DFT results

| compound | space group | functional | min. Ni–1NN distance [angstrom] | longest Ni–neighbour distance in the first coordination sphere [angstrom] |
|---|---|---|---|---|
| CoPt₇Ni₆ | C2/m | DFT (LDA) | 2.567 | 2.677 |
| PdNiGe₂ | P2₁/m | DFT-PBEsol | 2.327 | 2.887 |
| Co₃Ni₂Si₁₀ | C2/m | DFT (LDA) | 2.291 | 2.322 |
| ordered Hf₀.₅Zr₀.₅NiSi₂ | Pm | DFT (LDA) | 2.329 | 2.595 |
| PtNi3Si4 | Pm | DFT-PBE | 2.263 | 2.797 |